Computed values

TiB2 [P6/mmm], Mo migration by the vacancy mechanism, on Ti's site, paired with a vacancy of Ti / optB86b-vdW on r²SCAN geometries (remark: not checked against measurements; may not be converged with the cell's size) / solute–vacancy binding energy (positive = attractive) 0.51 eV
amorphous Ga$_{2}$O$_{3}$, O atom (bonded to 3 Ga; 2.70 Å from the defect) at an O vacancy (charge 0; the missing O was bonded to 3 Ga; nearest metals Ga at 1.1 Å, Ga at 1.7 Å, Ga at 2.6 Å, Ga at 3.1 Å and Ga at 3.5 Å) / DFT-r2SCAN (remark: not checked against measurements; a learned potential made the glass; with the core hole its sign may differ) / initial-state chemical shift of the O 1s binding energy from its mean in the defect-free film 0.24 eV / O 1s binding energy shift in the initial-state approximation, relative to the same atom without the defect 0.11 eV
Si(100)-(2×1):H with H–Si–Si–H dimers, surface Si atom (bonded to 3 Si, and to Si of the adsorbate; level with the adsorbate-free surface's top heavy atom) beside the adsorbed product of the step Si-H* + Si2Cl6 → Si-Si(SiCl3)Cl2* + HCl (SiCl3 = trichlorosilyl), adsorbed at a surface density of 0.85 × 10¹⁴ per cm² / PBEsol ΔSCF on r²SCAN+rVV10 geometries (remark: its lab check passed, but had no case like this; the product may have lower forms) / Si 2p3/2 XPS binding energy referred to the vacuum level of the surface before adsorption and calibrated to a single measured peak 104.19 eV / ΔE$_{B}$(Si 2p3/2) relative to the substrate line 0.20 eV
fluorinated α-Al$_{2}$O$_{3}$(0001) with 15.3 F/nm², reaction Al(acac)* + F* + Hacac(g) → Al(acac)2* + HF(g) at a top Al atom (originally bonded to 3 O and 3 F), A = 1.37 nm² per surface cell / rev-vdW-DF2//r²SCAN+rVV10 (remark: not checked against measurements; a state may be metastable) / energy of reaction for ligand uptake -0.24 eV
amorphous InGaZnO4 (cooled at 270 K/ps), O atom (bonded to 2 Ga and 1 Zn; 2.99 Å from the defect) at an O vacancy (charge 0; the missing O was bonded to 1 In, 2 Ga and 1 Zn; nearest metals Ga at 1.5 Å, Zn at 1.7 Å, Ga at 2.4 Å, In at 2.5 Å and In at 3.5 Å) / DFT-r2SCAN (remark: such values missed their lab check; a learned potential made the glass; the sign means little, as η is near 1) / ¹⁷O C_Q 5.38 MHz / asymmetry η$_{Q}$ of the quadrupole coupling tensor 0.90
gas-phase reaction Sb(NCO)3 → Sb(NCO)2 + NCO / a collision-limit estimate on ωB97M-V//PBE0-D3(BJ) (remark: not checked against measurements) / upper bound on log10(k∞/s⁻¹) at 200 °C -17.8 / upper bound on log10(k∞/s⁻¹) at 300 °C -11.5 / upper bound on log10(k∞/s⁻¹) at 400 °C -7.0
rutile-type TiO$_{2}$ with 2 Ga and 1 W substituted on the Ti sublattice per 8-formula-unit cell, lowest-energy configuration found, relaxed to zero stress, space group C2, parent rutile axes with a ≤ b / DFT-PBEsol (remark: not checked against measurements) / a 4.605 Å / b-axis length 4.605 Å / c-axis lattice constant 2.955 Å / formula-unit volume 31.33 Å3 / maximum lattice angle deviation from 90° 1.1 deg
missing oxygen atom in amorphous In-Zn oxide with an In-to-Zn atomic ratio of 2:1, sample-averaged, Fermi level at the conduction band minimum (n-type limit), ½O$_{2}$ reference / DFT-r2SCAN (remark: a learned potential made the glass; not checked against measurements) / minimum formation energy among the sites for charge +2 1.15 eV / minimum formation energy among the sites for charge 0 2.49 eV